DFT results

When a substitutional Zn impurity adjacent to the Co interstitial (Zn_Si–Co_i) in diamond cubic Si in #227 (charge 0, spin 1/2, about Cs symmetry, nucleus: Si with 4 Si at 2.34 to 2.36 Å, 4.8 Å from the atom with the most spin) is calculated with DD-PBE0 on HSE06 geometries (remark: the ground state is unsure; may be spin-contaminated; the isotropic part lacks core polarization), the ²⁹Si a_iso is 14.1 MHz and the anisotropic part b of the silicon-29 hyperfine interaction (where A∥ = a + 2b) is 4.04 MHz.
We ran DD-PBE0 on HSE06 geometries on Ti substituting for Si adjacent to a native C interstitial (Ti_Si–C_i) in 4H-SiC in #186 (4H polytype, charge +1, spin 1/2, on the quasi-cubic site of Si, about Cs symmetry, nucleus: Si with 4 C at 1.84 to 1.89 Å, 3.26 Å from the atom with the most spin, mean of 2 alike) (remark: this charge is never the stable one; the isotropic part lacks core polarization) and found that its ²⁹Si a_iso is -8.19 MHz and its anisotropic part b of the silicon-29 hyperfine interaction (where A∥ = a + 2b) is -0.73 MHz.